First-principles data

Task: estimate the RPBE ΔSCF on r²SCAN+rVV10 geometries result for a surface Mo atom (bonded to H and 10 Mo, and to Si of the adsorbate; level with the adsorbate-free surface's top heavy atom; one of 3 alike) beside the adsorbed product of the step SiH4 → SiH3* + H* on bare Mo(110) (coverage 0.89 per nm²) (remark: its lab check passed, but had no case like this; the product may have lower forms).
Answer: E_B(Mo 3d5/2) (E_F = 0, calibrated to one experimental line) 227.65 eV and Mo 3d5/2 binding energy shift relative to the substrate peak -0.24 eV